Q: What does PET-OMat-S (machine-learned potential) give for L12 Ni$_{3}$Mn (111) (6.2 Å thick film)?
A: The surface energy per unit area is 2.1 J m-2.